Computed values

wurtzite gallium(III) nitride in P63mc, hexagonal, silicon-lithium pair (Si_Ga–Li_Ga), charge 0, spin 1/2, about Cs symmetry, nucleus: Ga with 4 N at 1.93 to 1.95 Å, 1.94 Å from the atom with the most spin | HSE06 (remark: the isotropic part lacks core polarization) | gallium-69 hyperfine parameter along the principal axis of weakest coupling -94.0 MHz | ⁶⁹Ga A-tensor eigenvalue of intermediate magnitude -94.9 MHz | principal value of A(⁶⁹Ga) with the greatest magnitude -96.9 MHz